Simulation summary

| Compound | Symmetry | System | Method | Density of states N(E) averaged over approximately EF ± 0.2 eV [states/eV per atom] |
|---|---|---|---|---|
| Ta2TiSiC4 | P3m1 | (11-20) surface, 8.2 Å film | r2SCAN+SOC | 0.372 |